Calculations on NiPt2 [No. 71] with r2SCAN yield an average interband ε₂ between 800 and 2500 nm of 49.

Calculations on Au2AgGa [P4/mmm] with r2SCAN yield an average interband ε₂ between 800 and 2500 nm of 31.

With r2SCAN, we obtain for SrYCu2 [No. 123] an average interband ε₂ between 800 and 2500 nm of 23.

With r2SCAN, we obtain for HfPd6Au5 [No. 65] an average interband ε₂ between 800 and 2500 nm of 33.

With r2SCAN, we obtain for ScFeRh2 [No. 123] an average interband ε₂ between 800 and 2500 nm of 37.

With r2SCAN, we obtain for SrIr4Sn6 [No. 121] an average interband ε₂ between 800 and 2500 nm of 8.5.

Calculations on YMg4Au5 [No. 123] with r2SCAN yield an average interband ε₂ between 800 and 2500 nm of 32.

Calculations on Ba2PdAu4Ge3 [P-4m2] with r2SCAN yield an average interband ε₂ between 800 and 2500 nm of 26.

Calculations on LaAg8In3 [No. 156] with r2SCAN yield an average interband ε₂ between 800 and 2500 nm of 77.

Calculations on TaPd6Ag [No. 123] with r2SCAN yield an average interband ε₂ between 800 and 2500 nm of 20.

Calculations on YAu9Zn3 [No. 12] with r2SCAN yield an average interband ε₂ between 800 and 2500 nm of 54.

Calculations on Sc2WB6 [No. 191] with r2SCAN yield an average interband ε₂ between 800 and 2500 nm of 33.

With r²SCAN+rVV10, we obtain for Bi2AuSe2 [P21/m] an average interband ε₂ between 800 and 2500 nm of 15.

Calculations on Ba3Pd7Cu2 [R-3m] with r2SCAN yield an average interband ε₂ between 800 and 2500 nm of 20.

With r2SCAN, we obtain for TiPd4Au4 [No. 139] an average interband ε₂ between 800 and 2500 nm of 46.

With r2SCAN, we obtain for CaMgZnGa [No. 216] an average interband ε₂ between 800 and 2500 nm of 41.